Calculated properties

We ran r²SCAN on Nb3Si2 (P4/mbm) and found that its formation energy is -0.71 eV per atom.
We ran r²SCAN on a neutral vacancy on the Rh sublattice (site 2 of 3) in V3Rh5 (Amm2) (periodic cell with 32 atoms) and found that its spin polarisation near the Fermi level is 7.59 % and its largest spin moment on one atom is 1.417 μB.